monoclinic Y6BSe3S2 (space group C2/m), (010) surface, 5.9 Å thin film by rev-vdW-DF2 -> density of states N(E) averaged over approximately E_F ± 0.2 eV 0.627 states/eV per atom